Simulation summary

* vacancy-compensated Ho-doped ZrO2 (monoclinic, P21/c) with 6.25% Ho on cation sites and 1.56% vacancies on O sites, stress-free, one quasi-random Zr30Ho2O63 cell: r2SCAN+rVV10 Ho effective coordination number 6.8, mean bond length around Ho 2.272 angstrom, Zr effective coordination number 6.6, mean bond length around Zr 2.138 angstrom, O effective coordination number 3.4, mean bond length around O 2.145 angstrom